Computed values

Within r²SCAN on r²SCAN+rVV10 geometries, the adsorbed product of the step WF5* → WF4* + F* (earlier: WF6 dissociates at its bond to F) on uncovered (111) face of rhodium (coverage 1.01 per nm²) (remark: the product may have lower forms) is found to have a work function (WF) of the surface with the adsorbed species of 5.75 eV. Within r²SCAN on r²SCAN+rVV10 geometries, intact adsorbed EtCOOH on bare Co(0001) (coverage 1.19 per nm²) is found to have a work function (WF) of the surface with the adsorbed species of 3.68 eV.